First-principles data

Task: estimate the DD-r²SCAN result for V_O-V_O in m-HfO2 (ground-state configuration in each charge state) (remark: not checked against measurements).
Answer: lowest principal value of the elastic dipole (positive if it expands the crystal) (charge 0) -4.7 eV, middle principal value of the elastic dipole (positive if it expands the crystal) (charge 0) -1.9 eV and highest principal value of the elastic dipole (positive if it expands the crystal) (charge 0) -1.1 eV

Task: estimate the HSE06 result for N_C-V_C in 4H-SiC (in the energetically most favorable arrangement on its migration route) (remark: a rival form or path lies close; the pair may not be bound; the supercell may bias an open shell's anisotropy; not checked against measurements).
Answer: lowest principal value of the elastic dipole (positive if it expands the crystal) (charge +2, Fermi level at the valence band top) -12.7 eV, middle principal value of the elastic dipole (positive if it expands the crystal) (charge +2, Fermi level at the valence band top) -7.7 eV and highest principal value of the elastic dipole (positive if it expands the crystal) (charge +2, Fermi level at the valence band top) 3.2 eV

Q: What does HSE06 give for a B_i center in quartz (SiO2) (#154) (ground-state configuration in each charge state) (remark: not checked against measurements)?
A: The lowest principal value of the elastic dipole (positive if it expands the crystal) (charge +1, Fermi level at the valence band top) is -12.3 eV, the middle principal value of the elastic dipole (positive if it expands the crystal) (charge +1, Fermi level at the valence band top) is 4.2 eV and the highest principal value of the elastic dipole (positive if it expands the crystal) (charge +1, Fermi level at the valence band top) is 21.8 eV.

Task: estimate the DD-r²SCAN result for an Al_Y center in bixbyite Y2O3 (ground-state configuration in each charge state) (remark: not checked against measurements).
Answer: lowest principal value of the elastic dipole (positive if it expands the crystal) (charge 0) -14.6 eV, middle principal value of the elastic dipole (positive if it expands the crystal) (charge 0) -14.5 eV and highest principal value of the elastic dipole (positive if it expands the crystal) (charge 0) -9.8 eV

Q: What does HSE06 give for a H_i center in cubic Sc2O3 (ground-state configuration in each charge state) (remark: not checked against measurements)?
A: The lowest principal value of the elastic dipole (positive if it expands the crystal) (charge -1, Fermi level at the valence band top) is 2.6 eV, the middle principal value of the elastic dipole (positive if it expands the crystal) (charge -1, Fermi level at the valence band top) is 5.0 eV and the highest principal value of the elastic dipole (positive if it expands the crystal) (charge -1, Fermi level at the valence band top) is 5.0 eV.

Task: estimate the r²SCAN result for Tc on Zr's site in monoclinic ZrO2 (P21/c) (in its lowest form at each charge) (remark: the supercell may bias an open shell's anisotropy; not checked against measurements).
Answer: lowest principal value of the elastic dipole (positive if it expands the crystal) (charge +1, Fermi level at the valence band top) -10.4 eV, middle principal value of the elastic dipole (positive if it expands the crystal) (charge +1, Fermi level at the valence band top) -7.9 eV and highest principal value of the elastic dipole (positive if it expands the crystal) (charge +1, Fermi level at the valence band top) -5.3 eV

Task: estimate the DD-r²SCAN result for C on Si's site in β-Si3N4 (P63/m) (in its lowest form at each charge) (remark: not checked against measurements).
Answer: lowest principal value of the elastic dipole (positive if it expands the crystal) (charge -2, Fermi level at the valence band top) -8.5 eV, middle principal value of the elastic dipole (positive if it expands the crystal) (charge -2, Fermi level at the valence band top) -6.8 eV and highest principal value of the elastic dipole (positive if it expands the crystal) (charge -2, Fermi level at the valence band top) 6.9 eV

Task: estimate the DD-r²SCAN result for V_B-V_N in zincblende BN (ground-state configuration in each charge state) (remark: not checked against measurements).
Answer: lowest principal value of the elastic dipole (positive if it expands the crystal) (charge -1, Fermi level at the valence band top) -9.0 eV, middle principal value of the elastic dipole (positive if it expands the crystal) (charge -1, Fermi level at the valence band top) -0.2 eV and highest principal value of the elastic dipole (positive if it expands the crystal) (charge -1, Fermi level at the valence band top) 1.9 eV